formula & space group & case & method & remark & result \\
\hline
cubic Y$_2$O$_3$ & No. 206 & Si$_{\mathrm{Y}}$–Ge$_{\mathrm{Y}}$ pair, charge +1, spin 1/2, on the Y site with 6 O at a mean 2.28 Å and the Y site with 6 O at a mean 2.28 Å, about C1 symmetry, nucleus: O with 1 Ge at 1.82 Å and 2 Y at 2.24 to 2.30 Å, 1.82 Å from the atom with the most spin & HSE06 & this charge is never the stable one & principal ¹⁷O hyperfine value (smallest in size) -30.5 MHz; principal ¹⁷O hyperfine value (middle in size) -30.6 MHz; principal ¹⁷O hyperfine value (largest in size) -76.6 MHz; core-polarization part of the isotropic ¹⁷O hyperfine coupling 11.9 MHz \\
a single Bi adatom on bare β-Si3N4(0001) & - & unreacted with the surface & PBEsol & the same calculation in r2SCAN+rVV10 missed its lab check; the surface is metastable, as it has a lower form & binding energy against the free atom (positive if bound) 3.08 eV \\
Si-Cl bond cleavage in Si(SiH$_3$)$_3$-Cl (cluster model of halogen-etched Si) by aqueous HF$_2$⁻ & - & plus 3 explicit H2O, etchant conc. 1 M, proceeding associatively & r²SCAN-D4/SMD//B3LYP-D4 & this method missed its lab check; the change with temperature is unreliable & log10 of the Eyring rate per bond in s⁻¹ (80 °C, 1 mol/L of etchant) 7.6 \\
the reaction HF* + O* → OH* + F* on Rh(100) & - & - & harmonic transition-state theory on optB88-vdW//rev-vdW-DF2 & the same calculation in rev-vdW-DF2 missed its lab check on barriers; a lower minimum lies just before the saddle; the saddle is mainly another motion than the bond's breaking & log10 of the forward rate constant in s⁻¹ (200 °C, per site at unit coverages) 11.4; log10 of the forward rate constant in s⁻¹ (300 °C, per site at unit coverages) 11.3; log10 of the forward rate constant in s⁻¹ (400 °C, per site at unit coverages) 11.2 \\
amorphous oxide with a metal composition of In:Ga:Zn = 5:1:6 & - & Zn atom (bonded to 5 O; to 6 O without the defect; 2.96 Å from the defect) at an O vacancy with one H 3.3 Å away (charge -1; as H on metal; the missing O was bonded to 2 In and 2 Zn; the metals nearest to the vacant site are In at 1.6 Å, Zn at 1.8 Å, Zn at 2.0 Å, Zn at 2.3 Å and Zn at 3.6 Å) & LAK on r²SCAN geometries & such values missed their lab check; a learned potential made the glass; it may ionize in a larger cell; metals trap two of the electrons, and in HSE06 such forms are almost never as stable as charge +1 & quadrupole coupling C_Q of ⁶⁷Zn 24.3 MHz \\
Ir & No. 225 & molybdenum impurity atom on the (111) facet, Mo substituting for a surface-layer Ir atom at the foot of the close-packed B-type step (triangular microfacet) on unreconstructed vicinal (332), terrace width 12.5 Å, one Mo per 8.1 Å of step & r²SCAN+rVV10 on rescaled PBEsol geometries & - & magnetic moment of Mo 0.0 μB \\
(0001) face of hexagonal-phase La$_2$O$_3$ after hydroxylation, with OH at an areal density of 10.0 nm⁻² & - & O atom (in C7H12NOZr; bonded to H and Zr; accepting 2 H bonds from O) of the adsorbed product of the step O-Zr(C5H5)(NMe2)2* + H2O → O-Zr(C5H5)(NMe2)(OH)* + HNMe2 (earlier: ZrCp(NMe2)3 binds at O-H and loses NMe2 as HNMe2), coverage = 0.83/nm2 & r²SCAN+rVV10 & one of several forms of this termination; the surface is metastable, as it has a lower form; the product may have lower forms & bond length O-H 0.96 Å; bond length O-Zr 2.13 Å; shortest hydrogen-bond length from H to its acceptor (accepted from O) 1.97 Å; height above the adsorbate-free surface's top heavy atom 1.4 Å \\
a-In-Ga-O (cation ratio In:Ga = 3:1) & - & O atom (bonded to 3 In at 2.07 to 2.15 Å), pristine structure from quench run 6 & LAK on r²SCAN geometries & such values missed their lab check; a learned potential made the glass & quadrupole coupling C_Q of ¹⁷O 4.12 MHz \\
Si–Si bond cleavage in the silicon cluster model SiF$_3$-SiH$_3$ by HF and H$_3$O⁺ in aqueous solution & - & associative mechanism, 3 additional explicit waters, preformed etchant complex at 1 mol/L & r²SCAN-D4/SMD//B3LYP-D4 & this method missed its lab check & Gibbs energy of the reactant complex relative to the separated reactants (25 °C) 27.0 kJ/mol; Gibbs energy of the first transition state relative to the separated reactants (Si-F forms and H transfer, 25 °C) 36.5 kJ/mol; Gibbs energy of the intermediate relative to the separated reactants (adduct, 25 °C) 39.6 kJ/mol; Gibbs energy of the second transition state relative to the separated reactants (Si-Si breaks and H transfer, 25 °C) 130.1 kJ/mol; Gibbs energy of the product complex relative to the separated reactants (25 °C) -75.9 kJ/mol \\
first transition state in the aqueous cleavage of the Si-H bond of Si-H on the dimer of a nine-atom cage cut from Si(100) and capped with H (a cluster model of silicon) by F⁻ with NH4⁺ & - & 3 further explicit waters, etchant at 1 mol/L, its parts already together, associative path; at this point: Si-F forms & ωB97M-V/SMD//B3LYP-D4 & - & Si-H Wiberg bond order (bond to the leaving group) 0.93; intrinsic atomic orbital charge on the central Si 0.26 e; intrinsic atomic orbital charge on the leaving H -0.11 e; Si-F Wiberg bond order (forming bond) 0.14 \\
ferroelectric orthorhombic HfO$_2$ & - & Si$_{\mathrm{Hf}}$–La$_{\mathrm{Hf}}$ pair, charge 0, spin 1/2, about C1 symmetry, nucleus: La with 8 O at 2.32 to 2.90 Å, part of the defect, 4.54 Å from the atom with the most spin & DD-PBE0 on HSE06 geometries & a lower, rearranged state exists; the electron may be partly the host's own; the isotropic part lacks core polarization & isotropic ¹³⁹La hyperfine coupling a 30.0 MHz; axial ¹³⁹La hyperfine coupling b (A∥ = a + 2b) 9.48 MHz \\
shorted metal-ferroelectric-metal structure of Pca2_1 Hf$_{0.5}$Zr$_{0.5}$O$_2$(001) with O-terminated IrO$_2$(100) as top and bottom electrodes & - & 8 cation planes thick, ordered alloy, rutile IrO2 strained to fit the film, abrupt single-domain model, polarization counted from cubic fluorite, with 1/2 O removed for each outermost cation at its top interface, polarized toward the top interface & PBEsol on r²SCAN+rVV10 geometries & not checked against measurements; an electrode reconstructed; the film became distorted at an interface; the reference film became distorted at an interface & shift of the top interface's electron barrier from the stoichiometric interface's -0.01 eV \\